Simulation summary

With DFT (PBE), we obtain for monoclinic Cr2MnKTe3 (P21/m) a net magnetic moment of 0.00 μB/atom.
In the lab, NiF2 (P42/mnm) shows a band gap of 9.0 eV. With hybrid DFT (HSE06), we obtain for rutile NiF2 a calculated least direct gap of 5.98 eV.
With r²SCAN+U, we obtain for orthorhombic MnTlCl3 (Pnma) a volume of 25.3 Å³/atom.
With DFT (r2SCAN), we obtain for hexagonal Bi2K (P63/mmc) a volume of 36.1 Å³/atom.
With DFT (r2SCAN), we obtain for monoclinic IrTiSr2O6 (C2/m) a largest atomic moment of 0.44 μB, a magnetisation of 0.10 T, a size of the spin polarisation at Fermi level of 92 % and a lead of parallel spins over the best other order of 19 meV per magnetic atom.
With r²SCAN fit to orders, Monte Carlo, we obtain for AgFeCr4S8 (F-43m) (transition: Curie) a Curie temperature by the fit to orders of 363 K.
With DFT (r2SCAN), we obtain for TiNi2Be (Fm-3m) a bulk modulus of 184 GPa.
When HBO2 (cubic, P-43n) is measured, the density is 2.487 g/cm³ (single crystal). With r²SCAN+rVV10, we obtain for orthorhombic HBO2 (Pna21) a density of 2.73 g/cm³ and a cohesive energy of 5.57 eV/atom.
With hybrid DFT (HSE06), we obtain for orthorhombic InMg2CuSe4 (Pmn21) a calculated least direct gap of 1.89 eV.
Calculations on GdCdAlTiO6 (P-1) with r²SCAN+U yield a largest atomic moment of 6.88 μB, a magnetisation of 0.00 T and a lead of parallel spins over the best other order of -1 meV per magnetic atom.
With r²SCAN+D4, we obtain for triclinic (C12H8Cl)Cl (P-1) a net magnetic moment of 0.00 μB/atom.
Calculations on tetragonal VTlK2Se4 (I-42m) with r²SCAN+rVV10 yield a net magnetic moment of 0.00 μB/atom.
Calculations on NaPt2Ga (P63/mmc) (no spin) with DFT (r2SCAN) yield a volume of 17.4 Å³/atom.
Calculations on PdZr2S4 (P-3m1) with r²SCAN+rVV10 yield a net magnetic moment of 0.00 μB/atom.
With DFT (r2SCAN), we obtain for orthorhombic Hg2Li2S3 (Fmm2) a shear modulus of 5 GPa and a Young's modulus of 12 GPa.
With DFT (r2SCAN), we obtain for beta-RuTa a net magnetic moment of 0.27 μB/atom.
Experiment gives YbB6 (Pm-3m) a density of 5.55 g/cm³ (cubic, theoretical density). Calculations on YbB6 (Pm-3m) with DFT (PBE) yield a density of 5.64 g/cm³, an energy above competing phases of -52 meV/atom, a cohesive energy of 6.01 eV/atom and a states at Fermi level of 0.26 per eV per atom.
Calculations on rhombohedral GaZnSbTe (R3m) with HSE06 with spin-orbit coupling yield an excess of the least direct gap over the band gap by HSE06 with spin-orbit coupling of 0.00 eV and a narrowing of HSE06's band gap by spin-orbit coupling of 0.26 eV.
Calculations on trigonal Pd3H2 (P-3m1) with DFT (PBEsol) yield a net magnetic moment of 0.00 μB/atom.
With DFT (r2SCAN), we obtain for layered MnLi2O3 a spin polarisation of a current along its best direction of 0.0 %, a largest altermagnetic splitting of 0.00 eV and a mean altermagnetic splitting of 0.000 eV.
Calculations on monoclinic Gd2LiSbO6 (P21/c) with DFT (PBE) yield a formation energy of -2.58 eV/atom.
With DFT (r2SCAN), we obtain for trigonal MnBr3 (P-31m) a calculated band gap of 0.18 eV.
Calculations on Eu3NbO6 (P21/c) with DFT (r2SCAN) yield a formation energy of -3.25 eV/atom.
Calculations on rhombohedral CrZnF6 (R-3) (start: HSE06) with G0W0 from HSE06 yield a band gap by G0W0 from HSE06 of 4.80 eV, a least direct gap within one spin by G0W0 from HSE06 of 4.91 eV, a splitting of the conduction edge between the spins by G0W0 from HSE06 of 1.24 eV and a splitting of the valence edge between the spins by G0W0 from HSE06 of 1.34 eV.
Calculations on hexagonal ZnLiSb (P63mc) with DFT (r2SCAN) yield a volume of 20.2 Å³/atom.
Calculations on LiUO3 (R3c) with r²SCAN+U yield a shear modulus of 59.6 GPa and a Young's modulus of 147 GPa.
Calculations on tetragonal NiCsICl2 (P4/mmm) with r²SCAN+U+rVV10 yield a largest atomic moment of 1.62 μB, a magnetisation of 0.00 T and a lead of parallel spins over the best other order of -128 meV per magnetic atom.
With DFT (PBE), we obtain for hexagonal Ga2Pt3Pd3Si (P-62m) a bulk modulus of 175 GPa.
With r²SCAN+U, of the electrons alone, at long wavelengths, we obtain for LiAgCo2O4 (P63/mmc) a refractive index of 2.626 and a birefringence of 0.467.
With r²SCAN+rVV10, we obtain for tetragonal ReGdO4I2 (I-4m2) a largest atomic moment of 6.92 μB, a magnetisation of 0.00 T and a lead of parallel spins over the best other order of -1 meV per magnetic atom.
Calculations on trigonal Eu2H3Cl (P-3m1) with DFT (r2SCAN) yield a formation energy of -1.22 eV/atom.
With hybrid DFT (HSE06), we obtain for tetragonal TlMg4Sb2As (P4/mmm) a calculated band gap of 0.69 eV.